DFT results

tetragonal HfZrN₂O [I4mm, #107] was studied in PET-OMat-S+D3(BJ) (machine-learned potential), where its Hill-averaged shear modulus GH equals 35.16 GPa, its E_VRH equals 98.19 GPa, its elastic stiffness constant C11 equals 184.2 GPa, its elastic stiffness constant C12 equals 139.7 GPa, its elastic stiffness constant C13 equals 130.8 GPa and its elastic stiffness constant C33 equals 263.4 GPa.